## orthorhombic SnGeO4 in Cmmm
rVV10 results
bulk modulus: 188 GPa

## trigonal CoNi2Cu3 in P3m1
SevenNet-0 (machine-learned potential) results
bulk modulus: 171 GPa

## Cr3Si-type Nb3Sb
r2SCAN results
bulk modulus: 181 GPa

## orthorhombic Co2CSe in Pmn21
MACE-MPA-0 (machine-learned potential) results
bulk modulus: 113 GPa

## orthorhombic In4PAs2Sb in Pmm2
PBE results
bulk modulus: 47 GPa

## phenacite-type Ge3N4
PBEsol results
bulk modulus: 187 GPa
expt.: bulk modulus = 218 GPa (β)

## monoclinic Bi2InSbS2Te4 in Pm
SevenNet-l3i5+D3(BJ) (machine-learned potential) results
bulk modulus: 35 GPa

## trigonal TaNbAsP in P3m1
MACE-MPA-0 (machine-learned potential) results
bulk modulus: 184 GPa

## rhombohedral InCu3O2 in R-3m
SevenNet-0 (machine-learned potential) results
remark: doubtful: it relaxed to a cell whose proportions differ from the given one's by over 8%
bulk modulus: 77 GPa

## tetragonal Na2LiTlTe3 in P4/mmm
MACE-MPA-0 (machine-learned potential) results
bulk modulus: 24 GPa

## tetragonal LaSiGeTaO8 in I-4m2
MACE-MPA-0 (machine-learned potential) results
bulk modulus: 162 GPa

## SiSn in F-43m
PBEsol results
bulk modulus: 62 GPa

## ZnSiSb2 in R3m
PET-OMAD-S (machine-learned potential) results
bulk modulus: 52 GPa

## orthorhombic PtNiGeSi in Pmn21
PET-OMat-S (machine-learned potential) results
bulk modulus: 149 GPa

## monoclinic Mo4S3Se2Te3 in Cm
PBE+D3(BJ) results
bulk modulus: 53 GPa

## monoclinic ScNbAlGaSb2 in Cm
MACE-MPA-0 (machine-learned potential) results
bulk modulus: 88 GPa